Simulation summary

Crystal & Case & Theory & Remark & Result \\
\hline
gas-phase reaction Mo(N(CH3)2)4 → Mo(CH3NCH2)(N(CH3)2)2 + HN(CH3)2 & - & r²SCAN-D4//PBE0-D3(BJ) & the same calculation in ωB97M-V missed its lab check on main-group barriers; the products need a change of spin & enthalpy of activation at 298 K for a single step 164.4 kJ mol⁻¹ \\
the aqueous equilibrium [Au(H2O)2]⁺ + NO3⁻ ⇌ [Au(NO3)(H2O)] + H2O & ligand, in any protonation state: nitrate & ωB97M-V/SMD//B3LYP-D4 with no outer waters & this method missed its lab check; the method's mean absolute error on like measurements is 8.1 log units & log10 of the stability constant at 25 °C 3.0; standard Gibbs free energy of reaction at 25 °C -17.0 kJ mol⁻¹ \\
CHCH2CCCHCHC adsorbed on Ir(211) & - & rev-vdW-DF2 & this method missed its lab check & ΔE$_{form}$ (ref. CH$_4$(g) and H$_2$(g)) 6.13 eV \\
porous low-k organosilicate glass (SiCOH) with two methyl groups per three Si atoms (simulated as Si$_{27}$C$_{18}$O$_{45}$H$_{54}$) & one He atom, deepest energy well in a single cell, centered 2.72 Å from the closest atom of the undisturbed matrix, with a closest contact of 2.75 Å between He and H & r²SCAN+rVV10 & not checked against measurements; the glass is a bond-switching model & incorporation energy E$_{inc}$ (free-gas reference, negative means bound) -0.03 eV; change in zero-point energy on dissolution 0.01 eV \\
a 3-atom Ru cluster on a free monolayer of MoS2, with one top S in 16 missing & lowest form found, unreacted with the surface & r²SCAN+rVV10 & this method missed its lab check & formation energy per metal atom (reference: bulk metal) 2.28 eV; binding energy per atom relative to free atoms (positive = bound) 4.39 eV \\
sinoite (Si$_2$ON$_2$) & Be substitutional on Si (Be$_{Si}$) & r²SCAN with HSE06 band edges + a polaron self-interaction correction & an unsure finite-size correction; a charge may not be stable & no-phonon line energy for electron trapping by the defect in charge state -1 3.97 eV; d$_{FC}$ (electron capture, initial charge state -1) 1.03 eV; mean phonon energy ħω for electron capture at q = -1 100 meV; lower-bound estimate of the Huang–Rhys parameter S for electron trapping in charge state -1 10.3; classical electron capture barrier ΔE$_b$ (initial charge -1) 2.09 eV; emission FWHM at 300 K for electron capture in charge state -1 0.77 eV \\
gaseous Pt(MeCp)Me3⁺ & doublet, cation of: trimethyl(methylcyclopentadienyl)platinum & ωB97X-D3(BJ) & - & net atomic charge of platinum in the Hirshfeld scheme 0.57 e; Hirshfeld charge of the methylcyclopentadienyl group 0.41 e; lowest net Hirshfeld charge of an individual CH₃ ligand -0.01 e; most positive Hirshfeld partial charge among the CH3 ligands 0.04 e; Hirshfeld atomic spin population of platinum 0.27; Hirshfeld spin on the C₅H₄Me ligand 0.56 \\
atomic B adlayer on Mo(110) & in-plane cell area 1.12 nm² & rev-vdW-DF2 & lies above a mixture of thinner and denser layers in rev-vdW-DF2 & work function at an adsorbate density of 2.7 nm⁻² 5.09 eV; mean Bader partial charge summed over each adsorbate, at 2.7 adsorbates per square nanometer -0.49 e; work function at an adsorbate density of 8.0 nm⁻² 5.07 eV; mean Bader partial charge summed over each adsorbate, at 8.0 adsorbates per square nanometer -0.41 e; work function at an adsorbate density of 14.3 nm⁻² 5.65 eV; mean Bader partial charge summed over each adsorbate, at 14.3 adsorbates per square nanometer -0.32 e \\